DFT results

When an isolated pair of neutral Cr and Se atoms (lowest electronic state found, relative to the separate atoms) is calculated with scalar-relativistic MP2 (remark: not checked against measurements), the interaction potential at an internuclear distance of 1.5 Å is 9.056 eV, the interaction potential at an internuclear distance of 1.6 Å is 4.655 eV and the interaction potential at an internuclear distance of 1.8 Å is -0.103 eV.
When fluorite-type H₂Nb (r2SCAN lattice parameters and atomic positions) is calculated with LAK + Boltzmann transport with a constant mean free path (remark: the same calculation in r2SCAN missed its lab check), the low-field Hall coefficient R0 at T = 295 K is -1.34 ×10⁻¹⁰ m³/C.
We ran r²SCAN+rVV10 on Pca2_1 HfO₂:(Y,Sc) with 6.25% Y and 6.25% Sc on the cation sublattice and 3.12% charge-compensating V_O on the O sublattice (zero stress, one Hf₂₈Y₂Sc₂O₆₂ special quasirandom structure (SQS)) and found that its effective CN of Y is 6.5, its d_mean(Y), bond length is 2.273 angstrom, its effective CN of Hf is 6.6, its d_mean(Hf), bond length is 2.125 angstrom, its effective CN of Sc is 6.2 and its d_mean(Sc), bond length is 2.122 angstrom.
We ran optB88-vdW//r²SCAN+rVV10 on triethylaluminium adsorbed on a full inhibitor layer of butanethiol (bound by BuSH → C4H9S* + ½ H2; 5.9 per nm²), less one molecule per cell, on pristine Mo(110) (simulation cell cross-section 1.54 nm²) (remark: not checked against measurements) and found that its molecular ΔE_ads (negative for binding) is -0.79 eV.
We ran HSE06 on r²SCAN+rVV10 geometries on antipolar o-HfO₂ (Pbca) with 18.8% Y cation substitution compensated by 4.69% vacancies on the O sublattice (zero stress, one Hf₂₆Y₆O₆₁ special quasirandom structure (SQS)) (remark: not checked against measurements; the polar phase is strongly distorted; a more distorted form of the stress-free antipolar phase is lower) and found that its HOMO energy relative to the polar Pca2_1 phase, anion-aligned is -0.14 eV and its E_CBM − E_CBM(polar Pca21 phase), aligned at the anions is -0.09 eV.
We ran r²SCAN-D4/SMD//B3LYP-D4 on the cleavage by aqueous HF of the Si–O bond in the PSG cluster model Si(OH)₃-OPO(OH)₂ (with 3 extra explicit water molecules and 1 M etchant, via an associative route) (remark: this method missed its lab check) and found that its effective activation Gibbs energy at 25 °C (maximum rise above the lowest preceding minimum, reactants included) is 38.1 kJ mol⁻¹ and its log10 k (Eyring, per bond, k in s⁻¹, 25 °C, 1 M etchant) is 6.1.
When the gas-phase insertion reaction of SiCl₂ with BCl₃ giving BCl₂SiCl₃ is calculated with ωB97X-D3(BJ), the Δ‡S at 298 K and 1 bar (singlet PES, referenced to separated reactants) is -152.3 J/(mol K) and the zero-point vibrational energy contribution to the enthalpy of activation from separated reactants along the singlet path is 1.0 kJ mol⁻¹.
We ran DFT-r2SCAN on substitutional Cl on Ni sites at the NiAl(110)/TaN(0001) interface (WC-type TaN, Ta-terminated) (1 solute per 1.51 nm², 13:20 surface unit cell match, twist angle 16.1°, TaN strain 1.5% and -0.6%) (remark: not checked against measurements; an idealized interface, with no sites tried inside the TaN) and found that its E_seg,min (from a substitutional site in bulk NiAl, negative if bound) is -1.56 eV.